{"compound": "Ni₂PtMo", "space_group": "I4̄m2", "method": "r2SCAN meta-GGA", "density of electronic states g(E) within roughly 0.2 eV on either side of the Fermi level [states/eV per atom]": 0.751, "mean Fermi velocity ⟨vF⟩ [10⁵ m/s]": 3.190}
{"compound": "Mo3Al8", "space_group": "C2/m", "system": "(100) surface, 9.0 Å film", "method": "DFT-LDA", "density of electronic states g(E) within roughly 0.2 eV on either side of the Fermi level [states/eV per atom]": 0.603}
{"compound": "PtMoVTi", "space_group": "F4̄3m", "system": "(110) face, 4.3 Å film", "method": "r2SCAN meta-GGA", "density of electronic states g(E) within roughly 0.2 eV on either side of the Fermi level [states/eV per atom]": 1.000}
{"compound": "Li", "system": "(0001) thin film, about 15 Å thick, with Mn for the outermost Li", "method": "DFT-LDA", "density of electronic states g(E) within roughly 0.2 eV on either side of the Fermi level [states/eV per atom]": 0.783, "spin polarization near the Fermi level [%]": -42.48, "highest spin magnetic moment among all atomic sites [μ_B]": 3.739}
{"compound": "Al₄RhIr", "system": "(010) thin film, about 7 Å thick (on the ordered crystal's own axes), with Co for the outermost Al", "method": "DFT-LDA", "density of electronic states g(E) within roughly 0.2 eV on either side of the Fermi level [states/eV per atom]": 1.158, "highest spin magnetic moment among all atomic sites [μ_B]": 1.638}
{"compound": "Ti2Mo2Ru", "space_group": "I4/mmm", "system": "(110) surface, 8.7 Å film", "method": "HSE12s", "density of electronic states g(E) within roughly 0.2 eV on either side of the Fermi level [states/eV per atom]": 0.531}
{"compound": "V₃C", "space_group": "Pnma", "system": "(010) face, 9.8 Å film", "method": "r²SCAN+rVV10", "density of electronic states g(E) within roughly 0.2 eV on either side of the Fermi level [states/eV per atom]": 0.902}
{"compound": "Ga₄Ir₅Nb", "space_group": "P4/mmm", "system": "(110) face, 6.2 Å film", "method": "r2SCAN meta-GGA", "remark": "doubtful", "density of electronic states g(E) within roughly 0.2 eV on either side of the Fermi level [states/eV per atom]": 0.651}